Calculated properties

r2SCAN, for the best-conducting or the mean polarisation predicts that MnP-type nickel monosilicide in Pnma (wavelength: 633, thickness: 10) (remark: above a zero of ε1 at 1.29 eV that is too damped to count) has a lowest plasmon excitation energy (polarization-averaged or polarized along the best-conducting direction) of 20.93 eV.
r2SCAN, for the best-conducting or the mean polarisation predicts that Sc2Te in Pnma (remark: above a zero of ε1 at 0.64 eV that is too damped to count) has a lowest plasmon excitation energy (polarization-averaged or polarized along the best-conducting direction) of 15.89 eV.
r2SCAN, for the best-conducting or the mean polarisation predicts that cubic FeCo7 in Fm-3m has a lowest plasmon excitation energy (polarization-averaged or polarized along the best-conducting direction) of 12.02 eV.
r2SCAN, for the best-conducting or the mean polarisation gives rhombohedral Hf2CN in R-3m (remark: above a zero of ε1 at 2.31 eV that is too damped to count) a lowest plasmon excitation energy (polarization-averaged or polarized along the best-conducting direction) of 22.18 eV.
r2SCAN, for the best-conducting or the mean polarisation predicts that orthorhombic Mn5GeSi2 in Amm2 (remark: above a zero of ε1 at 0.81 eV that is too damped to count) has a lowest plasmon excitation energy (polarization-averaged or polarized along the best-conducting direction) of 19.61 eV.
r2SCAN, for the best-conducting or the mean polarisation predicts that rhombohedral Sc3Hf5N8 in R-3m has a lowest plasmon excitation energy (polarization-averaged or polarized along the best-conducting direction) of 2.77 eV.
r2SCAN, for the best-conducting or the mean polarisation predicts that tetragonal Ta3B2 in P4/mbm (remark: above a zero of ε1 at 1.50 eV that is too damped to count) has a lowest plasmon excitation energy (polarization-averaged or polarized along the best-conducting direction) of 23.21 eV.
r2SCAN+rVV10, for the best-conducting or the mean polarisation predicts that HfTiCN in R3m (remark: above a zero of ε1 at 1.91 eV that is too damped to count) has a lowest plasmon excitation energy (polarization-averaged or polarized along the best-conducting direction) of 17.71 eV.
r2SCAN, for the best-conducting or the mean polarisation predicts that monoclinic ZrTa2N4 in C2/m (remark: above a zero of ε1 at 2.38 eV that is too damped to count) has a lowest plasmon excitation energy (polarization-averaged or polarized along the best-conducting direction) of 16.05 eV.
r2SCAN, for the best-conducting or the mean polarisation predicts that MnGaAl in P4/nmm (remark: above a zero of ε1 at 1.22 eV that is too damped to count) has a lowest plasmon excitation energy (polarization-averaged or polarized along the best-conducting direction) of 16.47 eV.
r2SCAN, for the best-conducting or the mean polarisation predicts that trigonal Sr2AgIn3 in P3m1 (remark: above a zero of ε1 at 3.61 eV that is too damped to count) has a lowest plasmon excitation energy (polarization-averaged or polarized along the best-conducting direction) of 10.43 eV.
r2SCAN, for the best-conducting or the mean polarisation gives rhombohedral CaNi3 in R-3m a lowest plasmon excitation energy (polarization-averaged or polarized along the best-conducting direction) of 9.27 eV.
r2SCAN, for the best-conducting or the mean polarisation predicts that cubic Cr3TiN4 in Pm-3m (remark: above a zero of ε1 at 1.24 eV that is too damped to count) has a lowest plasmon excitation energy (polarization-averaged or polarized along the best-conducting direction) of 11.90 eV.
r2SCAN+rVV10, for the best-conducting or the mean polarisation gives tetragonal BaSc2O2 in I4/mmm (remark: above a zero of ε1 at 0.24 eV that is too damped to count) a lowest plasmon excitation energy (polarization-averaged or polarized along the best-conducting direction) of 11.46 eV.
PBEsol, for the best-conducting or the mean polarisation predicts that Ti2AlC MAX phase in P63/mmc (wavelength: 555, thickness: 200) (remark: above a zero of ε1 at 1.59 eV that is too damped to count) has a lowest plasmon excitation energy (polarization-averaged or polarized along the best-conducting direction) of 16.38 eV.
r2SCAN, for the best-conducting or the mean polarisation gives tetragonal Fe5Al4 in I4/mmm (remark: above a zero of ε1 at 1.65 eV that is too damped to count) a lowest plasmon excitation energy (polarization-averaged or polarized along the best-conducting direction) of 18.51 eV.